First-principles data

1. aqueous cleavage of the Al-N bond of [Al(OH)3-NH2]⁻ (a cluster model of AlN in an alkali) by HF with H3O⁺, via initial addition of the incoming ligand to the metal, 1 M etchant as a preformed complex, 3 added explicit waters: B3LYP-D4/C-PCM (remark: this method missed its lab check; the metal has fewer neighbors than in many solids, so may react far more easily than its film; the metal may hold too few waters; ωB97M-V's barriers on metals are below measured ones) free energy rise between the two structures that determine the ωB97M-V barrier (25 °C) 24.7 kJ/mol
2. aqueous cleavage of the Si-Cl bond of Si(OSiH3)2(OH)-Cl (a cluster model of SiO2 with leftover Cl) by acid hydrolysis with H3O⁺, with 3 extra explicit water molecules and 1 M etchant, via an associative route: B3LYP-D4/C-PCM (remark: this method missed its lab check; probably too high, as the hydronium must stay beside the bond) free energy rise between the two structures that determine the ωB97M-V barrier (25 °C) 74.2 kJ/mol